First-principles data

Q: What does rVV10 give for a freestanding sheet of ScOBr [Pmmn] (1 layer)?
A: The calculated minimum direct band gap is 3.344 eV.

Q: What does DFT-PBEsol give for the (110) facet of GaCo$_2$Nb$_2$Sb [I$\bar{4}$2d] (4.1 Å film)?
A: The calculated band gap is 0.00 eV.

Task: estimate the DFT (LDA) result for Sb substituting for Se (next to 3 Ge) in SnGeS2Se2 [P3m1] (1 in 8).
Answer: calculated gap between the highest occupied and lowest unoccupied levels 0.000 eV

Task: estimate the DFT-PBEsol result for a film with its surfaces parallel to the (10$\bar{1}$0) planes of InNi$_2$Mg (about 11 Å thick (on the ordered crystal's own axes)).
Answer: calculated band gap 0.00 eV

Task: estimate the HSE12 result for AuVNb [Cmmm].
Answer: density of states within about 0.4 eV of the Fermi energy 0.422 states/eV per atom, Voigt–Reuss–Hill shear modulus 69.60 GPa, aggregate Young's modulus Y (VRH) 186.5 GPa, Γ-point frequency of the computational cell's topmost phonon branch 299.4 cm⁻¹, Poisson's ratio (Voigt–Reuss–Hill average) 0.340 and longitudinal acoustic velocity (polycrystalline average) 4.928 km s⁻¹

Task: estimate the DFT (LDA) result for GeGaSbSe [P3m1] (remark: doubtful: it relaxed to a cell whose proportions differ from the given one's by over 8%).
Answer: cell volume per atom 25.7 Å^3/atom

Q: What does r2SCAN+rVV10 give for Fe at the Mn position (FeMn) in Ni2In-type CoMnGe (16.7% Fe)?
A: The density of states within about 0.4 eV of the Fermi energy is 0.493 states/eV per atom, the spin polarization ratio near the Fermi energy is -17.25 %, the net magnetic moment of the simulation cell (spin only) is 25.03 μ_B and the maximum local spin moment is 3.640 μ_B.

Task: estimate the MACE-MPA-0 (machine-learned potential) result for Zr$_4$Ti$_3$HfO$_4$ [P3m1].
Answer: formation energy -1.79 eV per atom

Q: What does MS1 give for the (11$\bar{2}$0) facet of Al$_4$InAsSb$_4$ [R3m] (6.5 Å film)?
A: The electron affinity (EA) is 4.76 eV.

Q: What does DFT-PBEsol give for Pt$_3$Ge [I4/mcm]?
A: The cell volume per atom is 15.0 Å^3/atom.

Task: estimate the PET-OMat-S+D3(BJ) (machine-learned potential) result for a freestanding sheet of Ga$_5$In$_3$Se$_4$S$_4$ [Pm] (2 layers).
Answer: cleaving energy 0.30 J/m^2

Q: What does DFT-HSE06 give for Ti at the Ga position (TiGa) (site 2 of 2) in Ga$_2$Zn$_3$CdAg$_2$S$_8$ [P1] (1 in 4)?
A: The lattice parameter along the a axis is 6.465 Å, the lattice parameter b is 6.768 Å, the c lattice constant is 7.932 Å, the average distance from the impurity site to the 4 nearest atoms is 2.354 Å and the per-atom volume change ΔV/V$_0$ is 0.731 %.

Task: estimate the TM result for Sr3CoC3N3 [P63/m].
Answer: calculated largest spacing between adjacent energy levels near the Fermi level 1.034 eV and calculated gap between the highest occupied and lowest unoccupied levels 1.034 eV

Q: What does r2SCAN+D3(BJ) give for a freestanding sheet of 1T-CaI$_2$ (2 layers)?
A: The electron effective mass is 0.59 m_0.

Q: What does DFT-PBEsol give for AlCu$_2$Ta [P4/mmm]?
A: The density of states within about 0.4 eV of the Fermi energy is 0.509 states/eV per atom.

Q: What does r2SCAN+rVV10 give for Sc$_3$Mg$_5$ [Cmmm]?
A: The density of states within about 0.4 eV of the Fermi energy is 0.793 states/eV per atom.

Q: What does DFT-r2SCAN give for the (001) surface of Y5GeTe4 [I4/m] (6.0 Å film)?
A: The surface energy γ is 0.47 J/m^2.

Task: estimate the SOGGA result for In$_4$ZnCa [Cmcm] (remark: doubtful: it includes the strain energy of another functional's geometry).
Answer: formation energy -0.21 eV per atom

Task: estimate the r2SCAN+rVV10 result for Cr at the Au position (CrAu) in A15 AuTi$_3$ (1 in 8).
Answer: density of states within about 0.4 eV of the Fermi energy 1.139 states/eV per atom

Q: What does DFT-PBEsol give for Ta at the Zr position (TaZr) in Cu$_2$ZrCa [P4/mmm] (1 in 8)?
A: The density of states within about 0.4 eV of the Fermi energy is 0.794 states/eV per atom.

Q: What does AM05 give for a neutral missing In atom (VIn) in InAuNi$_4$ [F$\bar{4}$3m] (24-atom cell, from the pure elements) (remark: not the ground state; doubtful: it includes the strain energy of another functional's geometry)?
A: The defect formation enthalpy ΔH$_f$ is 2.68 eV.

Task: estimate the DFT-r2SCAN result for Mg3Zn3B2N6 [I4mm].
Answer: cell volume per atom 10.4 Å^3/atom

Task: estimate the HISS result for the (110) facet of CoRhRu [I4mm] (9.3 Å film) (remark: doubtful: the cells may be in different spin or electronic states, so their differences needn't come from the stated change).
Answer: maximum local spin moment 2.510 μ_B

Q: What does DFT-HSE06 give for Ta at the W position (TaW) in NbW$_2$TiSe$_8$ [P$\bar{6}$m2] (1 in 8) (remark: doubtful: the cells may differ in a second way, such as a distortion that only some of them made, so their differences needn't come from the stated change)?
A: The density of states within about 0.4 eV of the Fermi energy is 0.278 states/eV per atom.

Task: estimate the DFT-HSE06 result for Ge at the Al position (GeAl) (4-fold site) in θ-Al$_2$O$_3$ [C2/m] (1 in 24).
Answer: calculated largest spacing between adjacent energy levels near the Fermi level 3.671 eV, calculated gap between the highest occupied and lowest unoccupied levels 1.653 eV, net magnetic moment of the simulation cell (spin only) 1 μ_B and maximum local spin moment 0.308 μ_B
As measured, undoped Al2O3 (θ, C2/m) has a band gap of 7.4 eV.

Task: estimate the PET-OMat-S (machine-learned potential) result for Mn$_3$Si [Pmmn].
Answer: formation energy -0.27 eV per atom
In the lab, Mn3Si (Fm-3m) shows a formation enthalpy of -103 kJ/mol, or -0.268 eV/atom (298 K).

Task: estimate the DFT-PBEsol result for MnGe$_2$ [Fmmm].
Answer: cell volume per atom 13.4 Å^3/atom

Task: estimate the vdW-DF2 result for KBa2BiO5 [Immm] (remark: doubtful: it includes the strain energy of another functional's geometry).
Answer: formation energy -2.06 eV per atom

Task: estimate the WC result for the (010) facet of NiPt$_5$Ge$_3$ [Amm2] (11.5 Å film).
Answer: electron work function 4.99 eV

Q: What does HISS give for a neutral missing Ga atom (VGa) (11-fold site) in Ga$_6$Ni$_4$Ba [P$\bar{6}$m2] (33-atom cell)?
A: The density of states within about 0.4 eV of the Fermi energy is 0.324 states/eV per atom.

Q: What does DFT (LDA) give for the (11$\bar{2}$0) facet of InPd$_2$Ti [P6$_3$/mmc] (8.7 Å film)?
A: The calculated band gap is 0.00 eV.

Q: What does r2SCAN+SOC give for the (100) surface of LaRuPdSi2 [I-4m2] (10.3 Å film)?
A: The density of states within about 0.2 eV of the Fermi energy is 0.469 states/eV per atom.